First-principles data

formula; symmetry; method; result
Cs3I8MgNa3; R-3m, #166; r2SCAN+rVV10; "minimum Mg–I interatomic distance 2.99 angstrom; minimum Na–I interatomic distance 3.20 angstrom; minimum Cs–I interatomic distance 3.76 angstrom"
AsCrGeO; Pmc21, #26; r2SCAN; "minimum Ge–O interatomic distance 1.89 angstrom; minimum Cr–O interatomic distance 2.54 angstrom; minimum Cr–As interatomic distance 2.57 angstrom"
Ag3BiO3; I41, #80; r2SCAN; "minimum Bi–O interatomic distance 2.06 angstrom; minimum Ag–O interatomic distance 2.13 angstrom"
MgNiO6Y2; P21/c, #14; r2SCAN+U; "minimum Ni–O interatomic distance 1.87 angstrom; minimum Mg–O interatomic distance 2.02 angstrom; minimum Y–O interatomic distance 2.25 angstrom"